Computed values

## Cs2S4SrZn2 [C2/m, #12]
r2SCAN meta-GGA results
highest Γ-point phonon frequency of the simulation cell: 317.7 cm-1

## STe5W3 [Cm, #8]
r2SCAN+rVV10 results
highest Γ-point phonon frequency of the simulation cell: 362.5 cm-1
energy relative to the composition-weighted average of WS2 and WTe2 in their R3m forms: 17.77 meV atom⁻¹

## At2Cs2K2O [I4/mmm, #139]
HSE12s+SOC results
highest Γ-point phonon frequency of the simulation cell: 274.4 cm-1

## ordered Rb0.2Cs0.8F [C2/m, #12]
r2SCAN meta-GGA results
highest Γ-point phonon frequency of the simulation cell: 208.4 cm-1

## Lu3O12WY3 [R3, #146]
r2SCAN+D3(BJ) results
highest Γ-point phonon frequency of the simulation cell: 807.9 cm-1
energy relative to the composition-weighted average of Y6WO12 and Lu6WO12 in their R-3 forms: 1.879 meV atom⁻¹

## In4NiPd [P4/mmm, #123]
HSE06 hybrid DFT results
highest Γ-point phonon frequency of the simulation cell: 182.2 cm-1
energy relative to the composition-weighted average of PdIn2 and NiIn2 in their Fm-3m forms: 3.187 meV atom⁻¹

## ilmenite-type GeO3Zn [R-3, #148]
r2SCAN meta-GGA results
highest Γ-point phonon frequency of the simulation cell: 708.0 cm-1

## B2Co3La [P6/mmm, #191]
MACE-MPA-0 (machine-learned potential) results
highest Γ-point phonon frequency of the simulation cell: 648.4 cm-1

## MnS [I-4m2, #119]
DFT (PBEsol) results
highest Γ-point phonon frequency of the simulation cell: 323.2 cm-1
maximum local spin moment: 3.754 μB
expt.: MnS (α, Fm-3m): ordered moment = 5 μB (for Mn, 4.2 K)

## galena (PbS) [Fm-3m, #225]
DFT-LDA results
highest Γ-point phonon frequency of the simulation cell: 121.7 cm-1

## AuCNS [Pnnm, #58]
r2SCAN meta-GGA results
highest Γ-point phonon frequency of the simulation cell: 2197 cm-1

## As4CdO14Zn3 [P1, #1]
HSE06 hybrid DFT results
highest Γ-point phonon frequency of the simulation cell: 976.7 cm-1

## As2Cu2KNa3 [Pm, #6]
HSE06 hybrid DFT results
highest Γ-point phonon frequency of the simulation cell: 282.9 cm-1
energy relative to the composition-weighted average of Na2CuAs and K2CuAs in their Cmcm forms: 24.05 meV atom⁻¹

## BaN3Ta [Cmcm, #63]
PET-OMat-S (machine-learned potential) results
highest Γ-point phonon frequency of the simulation cell: 1122 cm-1

## As4KRb3Sr4 [I4mm, #107]
Hartree-Fock+SOC results
highest Γ-point phonon frequency of the simulation cell: 164.2 cm-1

## AsRhSe [P213, #198]
PET-OMAD-S+D3(BJ) (machine-learned potential) results
highest Γ-point phonon frequency of the simulation cell: 281.0 cm-1